DFT results

GGA-PBEsol predicts that MgSr2SO6 (#225) has an electron effective mass of 0.42 electron masses. vdW-DF-cx gives TaYMgSrO6 (#216) an electron effective mass of 1.06 electron masses. optB86b-vdW predicts that C17H22O5S (P1) (at 6 GPa) (remark: doubtful) has an electron effective mass of 8.89 electron masses. r²SCAN predicts that MgGaF5 (C2/c) (-2.4% biaxial strain in the (100) plane) has an electron effective mass of 0.58 electron masses. GLLB-SC gives NaAg3HfTe4 (P-43m) (+0.8% uniaxial strain along [001]) an electron effective mass of 0.35 electron masses. rev-vdW-DF2 predicts that CSe2 (#205) (under an applied pressure of 6 GPa) has an electron effective mass of 1.36 electron masses. r2SCAN+D3(BJ) gives InSbF6 (C2/m) (remark: doubtful) an electron effective mass of 0.59 electron masses. r²SCAN predicts that RbGeCl3 (#148) has an electron effective mass of 1.18 electron masses. HSE06+D3(BJ) gives C14H8S2 (#14) an electron effective mass of 2.03 electron masses. r²SCAN predicts that LuSiO (R-3m) (+1.12% shear strain between [11-20] and [1-100]) (remark: doubtful) has an electron effective mass of 0.27 electron masses. AK13 predicts that SnCaRb2Te4 (#121) has an electron effective mass of 0.62 electron masses. rev-vdW-DF2 predicts that WMo3Se8 (P-6m2) has an electron effective mass of 0.56 electron masses. PBEsol+D3(BJ) predicts that C6H2B2Cl2O4 (#2) (under an applied pressure of 2 GPa) has an electron effective mass of 1.50 electron masses. rVV10 gives C8H2Cl4O4 (#12) (under an applied pressure of 3 GPa) an electron effective mass of 2.13 electron masses. rVV10 gives CS2 (Pbcn) (at 6 GPa) an electron effective mass of 0.76 electron masses. r²SCAN gives GaSc2F9 (#164) (-2.4% strain applied along the [0001] axis) (remark: doubtful: two programs disagree under PBEsol) an electron effective mass of 4.29 electron masses. HSE06+D3(BJ) predicts that C2H9N11O8 (#15) (under an applied pressure of 1.5 GPa) has an electron effective mass of 4.68 electron masses. MN15-L predicts that SrTlO6Br (P312) (on the lattice of SrTlO6I) has an electron effective mass of 0.38 electron masses. r2SCAN+rVV10 gives Cl (#61) (under an applied pressure of 8 GPa) an electron effective mass of 1.03 electron masses. N12 predicts that BaCF (#12) (+1.5% shear, axes [100] and [010]) (remark: doubtful) has an electron effective mass of 0.96 electron masses. TPSS predicts that Ag2SiSeTe2 (Cmc21) has an electron effective mass of 0.10 electron masses. HSE gives GaAuCl4 (#82) an electron effective mass of 0.51 electron masses. r2SCAN+D3(BJ) predicts that POF (#4) (remark: doubtful) has an electron effective mass of 1.68 electron masses. r²SCAN predicts that HfTi3O8 (Immm) (+1.6% uniaxial strain along [100], other dimensions held) (remark: doubtful) has an electron effective mass of 1.12 electron masses.